When Ta2Mn3Ru (P63/mmc) (transition: Néel) is calculated with DFT (r2SCAN), the energy of the disordered local moment (DLM) state above the ordered state is 113 meV per spin, the fraction of the local moment magnitude retained in the spin-disordered state is 100 % and the pressure change ΔP induced by magnetic disorder is 0.7 GPa.